Calculated properties

[transition-state theory on r²SCAN+rVV10] otherwise Cl-covered Si(001)-2×1, reaction SiH3Cl(g) → SiH2Cl* + H* (dissociative adsorption) at the two atoms of one dimer (bare Si and bare Si), 2.36 nm² cell (remark: this method missed its lab check on barriers): lg(k/s⁻¹) for passage over the barrier from the adsorbed state at 1000 °C = 12.1